{"formula": "orthorhombic CaNbO3", "case": "point defect Ni_i", "xc": "r²SCAN", "Ni binding energy (one added atom) [eV]": -2.60, "volume change on inserting one Ni atom [Å^3]": 7.4, "change in the cell's net magnetic moment due to a single nickel interstitial [μ_B]": 0.71}
{"formula": "Hg2CdSe3", "sg": "Cc, monoclinic", "case": "point defect Ni_i", "xc": "r2SCAN+rVV10", "Ni binding energy (one added atom) [eV]": -1.26, "volume change on inserting one Ni atom [Å^3]": 5.2, "change in the cell's net magnetic moment due to a single nickel interstitial [μ_B]": 0.06}
{"formula": "Hf4AuC2N", "sg": "R-3m, rhombohedral", "case": "point defect Ni_i", "xc": "GGA-PBEsol", "Ni binding energy (one added atom) [eV]": -0.45, "volume change on inserting one Ni atom [Å^3]": 8.4, "change in the cell's net magnetic moment due to a single nickel interstitial [μ_B]": 0.00}
{"formula": "c-Zr3N4", "sg": "I-43d, cubic", "case": "point defect Ni_i", "xc": "r²SCAN", "Ni binding energy (one added atom) [eV]": -3.97, "volume change on inserting one Ni atom [Å^3]": 22.6, "change in the cell's net magnetic moment due to a single nickel interstitial [μ_B]": 0.00}
{"formula": "Zr5N6", "sg": "C2/m, monoclinic", "case": "point defect Ni_i", "xc": "r²SCAN", "remark": "with the framework broken", "Ni binding energy (one added atom) [eV]": -0.39}
{"formula": "Sc3SbTe3", "sg": "I4132, cubic", "case": "point defect Ni_i", "xc": "r2SCAN+rVV10", "Ni binding energy (one added atom) [eV]": 0.10, "volume change on inserting one Ni atom [Å^3]": 11.0, "change in the cell's net magnetic moment due to a single nickel interstitial [μ_B]": 0.00}
{"formula": "antiperovskite Sc3InN", "sg": "Pm-3m, cubic", "case": "point defect Ni_i", "xc": "r²SCAN", "Ni binding energy (one added atom) [eV]": -2.04, "volume change on inserting one Ni atom [Å^3]": 13.8, "change in the cell's net magnetic moment due to a single nickel interstitial [μ_B]": 0.00}
{"formula": "CsC2N5", "sg": "C2/c, monoclinic", "case": "point defect Ni_i", "xc": "r²SCAN", "remark": "for that concentration alone", "Ni binding energy (one added atom) [eV]": -1.31}
{"formula": "TiVC", "sg": "I-42d, tetragonal", "case": "point defect Ni_i", "xc": "GGA-PBEsol", "Ni binding energy (one added atom) [eV]": -0.89, "volume change on inserting one Ni atom [Å^3]": 6.8, "change in the cell's net magnetic moment due to a single nickel interstitial [μ_B]": 0.00}
{"formula": "Hf5Al2C3", "sg": "R-3m, rhombohedral", "case": "point defect Ni_i", "xc": "r²SCAN", "Ni binding energy (one added atom) [eV]": 0.90, "volume change on inserting one Ni atom [Å^3]": 3.3, "change in the cell's net magnetic moment due to a single nickel interstitial [μ_B]": 0.00}
{"formula": "Co7Ni3", "sg": "Amm2", "case": "interstitial Ni", "xc": "r²SCAN", "remark": "with the framework broken", "Ni binding energy (one added atom) [eV]": -3.62}
{"formula": "Zr3TiN4", "sg": "R-3m", "case": "interstitial Ni", "xc": "r²SCAN", "Ni binding energy (one added atom) [eV]": -4.13, "volume change on inserting one Ni atom [Å^3]": 15.4, "change in the cell's net magnetic moment due to a single nickel interstitial [μ_B]": 0.00}
{"formula": "NbIrGe", "sg": "Pnma, orthorhombic", "case": "point defect Ni_i", "xc": "r²SCAN", "Ni binding energy (one added atom) [eV]": -2.58, "volume change on inserting one Ni atom [Å^3]": 15.0, "change in the cell's net magnetic moment due to a single nickel interstitial [μ_B]": 0.00}
{"formula": "NdNi6Ge4", "sg": "P-6m2", "case": "interstitial Ni", "xc": "r²SCAN", "remark": "4f moments left out", "Ni binding energy (one added atom) [eV]": -2.03, "volume change on inserting one Ni atom [Å^3]": 13.8, "change in the cell's net magnetic moment due to a single nickel interstitial [μ_B]": 0.00}
{"formula": "Hf2Se", "sg": "P63/mmc, hexagonal", "case": "point defect Ni_i", "xc": "r²SCAN", "Ni binding energy (one added atom) [eV]": -1.00, "volume change on inserting one Ni atom [Å^3]": 16.6, "change in the cell's net magnetic moment due to a single nickel interstitial [μ_B]": 0.00}
{"formula": "monoclinic CoGe", "case": "point defect Ni_i", "xc": "r²SCAN", "remark": "with one Co atom pushed out of its site, with the framework broken", "Ni binding energy (one added atom) [eV]": -0.18}
{"formula": "Zr4CN3", "sg": "R-3m, rhombohedral", "case": "point defect Ni_i", "xc": "r²SCAN", "Ni binding energy (one added atom) [eV]": -4.58, "volume change on inserting one Ni atom [Å^3]": 13.6, "change in the cell's net magnetic moment due to a single nickel interstitial [μ_B]": 0.00}